At the r2SCAN+rVV10//rev-vdW-DF2 level, the bond-breaking step that turns adsorbed CH2CCH into adsorbed CHCCH plus hydrogen adatom on Al/Ru-terminated RuAl(110) (remark: not checked against measurements; the slab's lower magnetic state isn't used) shows a reaction energy (each species adsorbed separately) of 0.04 eV.
According to rev-vdW-DF2, the reaction Al(C2H5)3I* → Al(C2H5)3* + I* on Al-terminated D023-ZrAl3(110) (remark: this method puts whole depositions too far uphill) has a reaction energy (each species adsorbed separately) of -0.55 eV.
According to optB88-vdW//rev-vdW-DF2, SiH3CH3* → SiH2CH3* + H* on I-precovered, Si-terminated TaSi2(10-12) (6.5 I/nm²) (supercell area of 1.53 nm²) (remark: not checked against measurements; the surface itself rearranges; an adsorbed state may be short-lived; the search may have missed a lower arrangement of the layer) has a reaction energy (each species adsorbed separately) of 0.81 eV.
According to HSE06-D3(BJ)//r2SCAN+rVV10 with a CCSD(T) cluster correction, the etch step (*Si)SiH3 → *SiH + SiH2(g) (SiH2 leaving; once the site has reacted with 2 H2) on (100)-oriented Si0.5Ge0.5 with a 2×1 surface whose dimer atoms each carry one H (reacting Si with initial Si–H 1.48, 1.49, 1.49 Å and Si–Si 2.35 Å, 1.48 Å and 2.35 Å bonds cleaved, 1.22 nm² supercell) (remark: r2SCAN+rVV10 missed its lab check on desorption; may include the relief of strain in an etched pit; one random arrangement of the alloy) has a reaction energy (to the separated products) of 2.66 eV.
According to HSE06-D3(BJ)//r2SCAN+rVV10, the reaction O-InMe(dmp)* + H2O → O-In(OH)(dmp)* + CH4 (co-reactant's ligand exchange; following O-H* + InMe2(dmp) → O-InMe(dmp)* + CH4; the grafted In is bonded to one O and one OH of the surface; dmp = 3-dimethylaminopropyl) on hydroxylated ZnO (wurtzite) (0001), 5.6 bridging OH/nm^2 (1.08 nm² supercell) (remark: not checked against measurements; other bonds change too; the polar slab has an unscreened field; the reference surface relaxed to a lower form) has a reaction energy (from the separated reactants to the separated products) of -0.47 eV, a reaction energy (from the separated reactants to the adsorbed products, before desorption) of -0.52 eV and a desorption energy of the gaseous product of 0.05 eV.
According to rev-vdW-DF2//r2SCAN+rVV10, the etch step (*N)2SiF2 + HF(g) + H2O(g) → (*N)SiF3 + *NH + H2O(g) (HF breaking the Si-N back bond, with H2O as the proton's relay; once the site has reacted with 1 HF; the site also has a dative bond to *NH2) on β-Si3N4(0001) terminated with 6.0 NH2/nm² and 6.0 NH/nm² (1.50 nm² supercell) (remark: not checked against measurements) has a reaction energy (from the separated reactants to the separated products) of -0.49 eV and a reaction energy (from the separated reactants to the adsorbed products, before desorption) of -0.88 eV.
According to r2SCAN on r2SCAN+rVV10 geometries, the reaction Si-C + H2S → Si-SH + H-C of one molecule with one Si-C bond in hydrogenated amorphous silicon carbide (a-SiC:H, 42 at.% H, Si40C44H60 cell) (single typical site, bond length 1.86 Å, target Si coordination: 1 H and 3 C, leaving C coordination: 4 Si, angles to the bond at C: 95°, 104°, 109°) (remark: the same calculation in r2SCAN+rVV10 missed its lab check on reaction energies; the glass is a bond-switching model) has a reaction energy (from the free gas and the empty glass, negative if favourable) of 1.81 eV.
At the r2SCAN+rVV10//rev-vdW-DF2 level, dissociation of adsorbed SiI2CH3 into SiICH3* and I* on Si-terminated Mo5Si3(110) (remark: not checked against measurements) shows a reaction energy (each species adsorbed separately) of -1.22 eV.
According to HSE06-D3(BJ)//r2SCAN+rVV10, the ligand transfer F* + SiCl3(CH3) → Cl* + SiFCl2(CH3), which hands Cl to a top Li atom (originally bonded to 5 F) on (100) LiF (1.18 nm² supercell) (remark: not checked against measurements; the product has a lower form) has a reaction energy (from the separated reactants to the separated products) of 1.36 eV and a desorption energy of the gaseous product of 1.11 eV.
According to RPBE//rev-vdW-DF2, the reaction NH3* + O* → NH2* + OH* on Rh(100) (remark: not checked against measurements) has a reaction energy (each species adsorbed separately) of -0.16 eV.
At the optB88-vdW//rev-vdW-DF2 level, the reaction Cu(P(CH3)3)* → Cu* + P(CH3)3* on Al/Cu-terminated θ-CuAl2(101) (remark: this method puts whole depositions too far uphill) shows a reaction energy (each species adsorbed separately) of 0.30 eV.
According to RPBE//rev-vdW-DF2, the reaction iPr-amd* → CH3CH(CH3)NCCH3* + CH3CH(CH3)N* on Al-terminated Ni2Al3(10-11) (iPr-amd: N,N'-diisopropylacetamidinate) (remark: not checked against measurements) has a reaction energy (each species adsorbed separately) of -0.47 eV.